Simulation summary

Compound & Space group & Functional & Result \\
\hline
SrZn2F6 (strontium zinc fluoride) & P-31m, no. 162 & r²SCAN & formation energy -3.1 eV per atom \\
SrCaH4 (strontium calcium hydride) & Pnma, no. 62 & r²SCAN & electron mass (along b) 0.58 m_e; electron mass (along a) 0.74 m_e; electron mass (along c) 0.86 m_e \\